DFT-HSE06 predicts that V(O)-N(O) in IGZO (P2/m) (in the cation-ordered cell, at one O site with 2 Ga and 2 Zn nearest neighbours (average bond 2.03 Å) and another O site with 3 In and 1 Zn nearest neighbours (average bond 2.12 Å), spin moment 1 μB for charge +2 and 0 μB for charge +1, with the charge-+1 state metastable) (remark: the pair isn't bound at some charges) has a (+2/+1) thermodynamic transition level above the valence band edge of 1.49 eV and a (+2/+1) thermodynamic transition level below the conduction band edge of 1.53 eV.
DFT-HSE06 predicts that the point defect N(Si) in β-silicon nitride (spin state with total moment 1 μB for defect charge +2 and 0 μB for defect charge +1) has a (+2/+1) thermodynamic transition level above the valence band edge of 0.39 eV and a (+2/+1) thermodynamic transition level below the conduction band edge of 5.38 eV.
DFT-HSE06 predicts that the point defect Ge(P) in In4AsP3 (P-43m) (alloy with ordered site occupancies) (remark: not converged with the cell's size; not checked against measurements) has a (0/-1) thermodynamic transition level above the valence band edge of 0.17 eV and a (0/-1) thermodynamic transition level below the conduction band edge of 0.98 eV.
DD-r2SCAN gives Zn on Mg's site in MgO (Fm-3m) (in its lowest form at each charge) (remark: not checked against measurements) a (+1/0) thermodynamic transition level above the valence band edge of 0.80 eV, a pressure coefficient of the (+1/0) transition level relative to the valence band maximum of 0 meV/GPa and a pressure derivative of the (+1/0) level depth below the conduction-band minimum of 65 meV/GPa.
rev-vdW-DF2 gives Br on Se's site in free-standing monolayer 1T-PtSe2 (remark: such values missed their lab check) a (+1/0) thermodynamic transition level above the valence band edge of 0.66 eV, a (+1/0) thermodynamic transition level below the conduction band edge of 0.65 eV, a charge-state transition energy E(+1/0) on the absolute vacuum scale of -5.21 eV, a (0/-1) thermodynamic transition level above the valence band edge of 1.52 eV, a (0/-1) thermodynamic transition level below the conduction band edge of -0.21 eV and a charge-state transition energy E(0/-1) on the absolute vacuum scale of -4.34 eV.
Experimentally, Ge (Fd-3m) has a defect level above the valence band of 0.16 eV (for Mn, 300 K, acceptor) and a defect level below the conduction band of 0.37 eV (for Mn, acceptor, Hall and photoconductivity). r2SCAN with HSE06 band edges gives the point defect Mn(Ge) in germanium (remark: an unsure finite-size correction; not converged with the cell's size; spin-orbit coupling matters here, and is left out; less sure for a partly filled d or f shell; this method missed its lab check) a (0/-1) thermodynamic transition level above the valence band edge of 0.17 eV and a (0/-1) thermodynamic transition level below the conduction band edge of 0.59 eV.
DFT-HSE06 gives the point defect Li(Si) in zinc-blende GeSi (remark: may be too deep) a (0/-1) thermodynamic transition level above the valence band edge of 0.35 eV, a (0/-1) thermodynamic transition level below the conduction band edge of 0.74 eV, a (-1/-2) thermodynamic transition level above the valence band edge of 0.68 eV and a (-1/-2) thermodynamic transition level below the conduction band edge of 0.42 eV.
DFT-HSE06 gives Na on Y's site in YAG (Y3Al5O12) (Ia-3d) (remark: the host's gap may be too narrow) a (-1/-2) thermodynamic transition level above the valence band edge of 1.36 eV and a (-1/-2) thermodynamic transition level below the conduction band edge of 4.94 eV.
G0W0@r2SCAN + r2SCAN relaxation energies predicts that the point defect Cu(Zr) in polar orthorhombic zirconia (remark: less sure for a partly filled d or f shell; the host's gap may be too narrow; not converged with the cell's size; not checked against measurements) has a (-2/-3) thermodynamic transition level above the valence band edge of 4.19 eV.
r2SCAN+rVV10 predicts that Te_P substitutional impurity in free-standing 2D black phosphorus (phosphorene) (remark: such values missed their lab check) has a (+1/0) thermodynamic transition level above the valence band edge of 0.16 eV, a (+1/0) thermodynamic transition level below the conduction band edge of 0.88 eV, a charge-state transition energy E(+1/0) on the absolute vacuum scale of -5.04 eV, a (0/-1) thermodynamic transition level above the valence band edge of 1.15 eV, a (0/-1) thermodynamic transition level below the conduction band edge of -0.12 eV and a charge-state transition energy E(0/-1) on the absolute vacuum scale of -4.04 eV.
DFT-r2SCAN gives C on O's site next to C on O's site in beta-Ga2O3 (C2/m) (in its lowest form at each charge) (remark: not checked against measurements) a (+2/+1) thermodynamic transition level above the valence band edge of 1.93 eV, a pressure coefficient of the (+2/+1) transition level relative to the valence band maximum of -10 meV/GPa and a pressure derivative of the (+2/+1) level depth below the conduction-band minimum of 55 meV/GPa.
HISS predicts that the point defect Hf(i) in monoclinic hafnium oxide (P2_1/c) (spin state with total moment 0 μB for defect charge +2 and 1 μB for defect charge +1) (remark: this method missed its lab check) has a (+2/+1) thermodynamic transition level above the valence band edge of 4.95 eV and a (+2/+1) thermodynamic transition level below the conduction band edge of 1.62 eV.
G0W0@r2SCAN + r2SCAN relaxation energies gives the point defect Al(Ce) in ceria (CeO2) (Fm-3m) (remark: r2SCAN misplaces the host's 4f levels; the host's gap may be too narrow; the carriers probably lie mostly on the host's atoms; not converged with the cell's size; not checked against measurements) a (+2/+1) thermodynamic transition level above the valence band edge of 0.80 eV.
DD-RSH-CAM gives the point defect Mg(Hf) in HZO (P2_1) (alloy with ordered site occupancies) (remark: the carriers may be the host's own; a charge may not be stable) a (+2/0) thermodynamic transition level above the valence band edge of 1.11 eV and a (+2/0) thermodynamic transition level below the conduction band edge of 5.63 eV.
rev-vdW-DF2 predicts that Zr monovacancy in a freestanding 1T-phase ZrSe2 monolayer (remark: a carrier spreads over the cell; one charge is never the lowest in HSE06 (negative U); such values missed their lab check) has a (0/-1) thermodynamic transition level above the valence band edge of 0.55 eV, a (0/-1) thermodynamic transition level below the conduction band edge of -0.09 eV, a charge-state transition energy E(0/-1) on the absolute vacuum scale of -5.21 eV, a (-1/-2) thermodynamic transition level above the valence band edge of 0.39 eV, a (-1/-2) thermodynamic transition level below the conduction band edge of 0.06 eV and a charge-state transition energy E(-1/-2) on the absolute vacuum scale of -5.37 eV.
HISS gives the point defect Br(O) in α-quartz silica (spin state with total moment 0 μB for defect charge +1 and 1 μB for defect charge 0) (remark: this method missed its lab check) a (+1/0) thermodynamic transition level above the valence band edge of 6.27 eV and a (+1/0) thermodynamic transition level below the conduction band edge of 2.71 eV.
DFT-HSE06 gives O on C's site in 4H-SiC (P63mc) (in its lowest form at each charge) (remark: its two charges lie on unlike sites or axes; not checked against measurements) a (+1/0) thermodynamic transition level above the valence band edge of 2.32 eV, a pressure coefficient of the (+1/0) transition level relative to the valence band maximum of 8 meV/GPa and a pressure derivative of the (+1/0) level depth below the conduction-band minimum of -6 meV/GPa.
r2SCAN+rVV10 gives substitutional Mn–Se vacancy complex, with Mn at the W site, in freestanding monolayer 2H-WSe2 (remark: such values missed their lab check) a (+1/0) thermodynamic transition level above the valence band edge of -0.05 eV, a (+1/0) thermodynamic transition level below the conduction band edge of 1.75 eV, a charge-state transition energy E(+1/0) on the absolute vacuum scale of -5.39 eV, a (0/-1) thermodynamic transition level above the valence band edge of 1.19 eV, a (0/-1) thermodynamic transition level below the conduction band edge of 0.51 eV and a charge-state transition energy E(0/-1) on the absolute vacuum scale of -4.15 eV.
r2SCAN+rVV10 predicts that O adsorbed on free-standing single-layer h-BN (remark: such values missed their lab check) has a (0/-1) thermodynamic transition level above the valence band edge of 2.58 eV, a charge-state transition energy E(0/-1) on the absolute vacuum scale of -3.47 eV, a (-1/-2) thermodynamic transition level above the valence band edge of 5.76 eV and a charge-state transition energy E(-1/-2) on the absolute vacuum scale of -0.28 eV.
r2SCAN with HSE06 band edges predicts that the point defect Sb(Ta) in ferroelectric lithium tantalate (R3c) (remark: the host's gap is unsure) has a (0/-2) thermodynamic transition level above the valence band edge of 4.46 eV and a (0/-2) thermodynamic transition level below the conduction band edge of 0.98 eV.
G0W0@r2SCAN + r2SCAN relaxation energies gives interstitial Cu in cubic Sc2O3 (Ia-3) (remark: a lower state may be missing; less sure for a partly filled d or f shell; the host's gap may be too narrow; not converged with the cell's size; not checked against measurements) a (+2/+1) thermodynamic transition level above the valence band edge of 2.04 eV.
DFT-r2SCAN predicts that the point defect H(i) in cadmium telluride (lowest formation energy configuration for each q) (remark: not checked against measurements) has a (+1/-1) thermodynamic transition level above the valence band edge of 1.02 eV, a pressure coefficient of the (+1/-1) transition level relative to the valence band maximum of -69 meV/GPa and a pressure derivative of the (+1/-1) level depth below the conduction-band minimum of 149 meV/GPa.
DD-RSH-CAM gives the point defect C(S) in Ge4Se3S (P-1) (alloy with ordered site occupancies) (remark: may be too deep) a (-1/-2) thermodynamic transition level above the valence band edge of 0.44 eV and a (-1/-2) thermodynamic transition level below the conduction band edge of 0.98 eV.
DFT-HSE06 gives interstitial W inside the layer in free-standing monolayer WSSe (Janus 2H) (remark: the same atoms are lower as another defect; a charge between them is left out, and may be lower; such values missed their lab check) a (0/-2) thermodynamic transition level above the valence band edge of 2.27 eV, a (0/-2) thermodynamic transition level below the conduction band edge of -0.03 eV and a charge-state transition energy E(0/-2) on the absolute vacuum scale of -3.54 eV.